Task: estimate the r²SCAN+rVV10 shifted to the HSE06 gap result for Bi2 Sn3 Te6 (R-3m).
Answer: refractive index in the long-wavelength limit 6.03, electronic dielectric constant 36.4, refractive index at a wavelength of 589 nm 4.22, Δn (long-wavelength limit) 0.291, optical birefringence at 589 nm 0.053 and direct absorption edge (α = 1 μm⁻¹) 0.64 eV